Computed values

With HSEsol, we obtain for a (010)-oriented surface of Ga1 Se2 Y3 (space group Immm) (14.4 Å thick film) a theoretical electronic band gap of 0.00 eV.
Calculations on a (100)-oriented surface of Nb1 Ta3 V1 (space group C2/m) (19.8 Å thick film) with HSE06 yield an electron work function of 3.60 eV.
Calculations on the (010) surface of Na5Cl4Br (space group C2/m) (8.0 Å film) with TASK (remark: doubtful: the result may have an error that comes from the set-up or the analysis) yield a theoretical min. direct gap of 6.516 eV.
With LDA, we obtain for ordered GaSe0.5S0.5 (space group R3m) a directionally averaged hole effective mass (harmonic mean) of 0.272 mₑ.
With PBEsol, we obtain for a (10-10)-oriented surface of Al4 Ge2 La1 Ni1 (space group R-3m) (5.9 Å thick film) an electron work function of 4.07 eV.
With PBEsol, we obtain for a (010)-oriented surface of Cl4 Cu2 K1 Tl1 (space group I222) (18.4 Å thick film) a surface energy σ of 0.15 J/m2.
Calculations on a (110) film of Au1 Fe2 Pt1 (~8 Å thick) with LDA yield an electronic DOS in a window of about ±0.2 eV centered on the Fermi energy of 0.947 states/eV per atom, a degree of spin polarisation around E_F of -52.25 % and a max. atomic spin moment m_s of 2.937 μB.
With r2SCAN, we obtain for a neutral Pd vacancy in YPd3Se4 (space group Pm-3n) (32-atom cell) a mean outward relaxation of the nearest neighbours around the defect of -0.003 Å and a maximum host-atom displacement Δr_max of 0.100 Å.